DFT results

Within PBEsol+D3(BJ), the (101) surface of Sr2Cu in I4/mcm (12.9 Å film) (remark: doubtful: it includes the strain energy of another functional's geometry) is found to have a surface energy of 0.61 J/m².

A (010)-oriented surface of triclinic Ag$_{5}$In$_{2}$Sn$_{2}$ intermetallic in P$\bar{1}$, triclinic (15.2 Å film) was studied in HISS (remark: doubtful: it includes the strain energy of another functional's geometry), where its surface energy equals 0.52 J/m².

A (100)-oriented surface of tetragonal Zr$_{3}$Al$_{2}$ intermetallic in P4$_{2}$/mnm, tetragonal (7.6 Å film) was studied in HSE06 (remark: doubtful: it includes the strain energy of another functional's geometry), where its surface energy equals 2.05 J/m².

Within HISS, the tetragonal Ni$_{7}$Ge$_{2}$Si(100) surface in I4/mmm, tetragonal (7.2 Å film) (remark: doubtful: it includes the strain energy of another functional's geometry) is found to have a surface energy of 1.68 J/m².

Within r²SCAN, a (010)-oriented surface of orthorhombic Ba$_{2}$Cu$_{3}$O$_{5}$ (barium copper oxide) in Immm, orthorhombic (7.9 Å film) is found to have a surface energy of 0.84 J/m².

Within MACE-MPA-0 (machine-learned potential), the (11-20) surface of Mn2FeCo in R3m (6.1 Å film) is found to have a surface energy of 2.65 J/m².

Within CHGNet 0.3.0 (machine-learned potential), a (100)-oriented surface of orthorhombic BiCoO$_{3}$ (bismuth cobalt oxide) in Pnma, orthorhombic (10.9 Å film) is found to have a surface energy of 0.32 J/m².

Within HSE06, the (001) surface of Ta6Mo5Co in Immm (6.7 Å film) (remark: doubtful: it includes the strain energy of another functional's geometry) is found to have a surface energy of 2.97 J/m².